Computed values

formula, symmetry, case, method, remark, result
hexagonal CuY3Mg3Si2, P-62m, "(10-10) surface, thickness t = 6.2 Å", PET-OMAD-S (machine-learned potential), -, E_surf 1.33 J m-2
trigonal MoW3Si2C6, P3m1, -, r2SCAN, -, cell parameter a 3.112 Å; lattice constant c 17.07 Å
tetragonal Co3Ti2Y, P4/mmm, "(110) surface, thickness t = 8.4 Å", HSE06, doubtful: it includes the strain energy of another functional's geometry, E_surf 1.85 J m-2
Mg3Cd3S2Se4, P3m1, "Al substituting for Cd (next to 3 S and 1 Se), 1 in 12", PBEsol, doubtful, substitutional energy 0.29 eV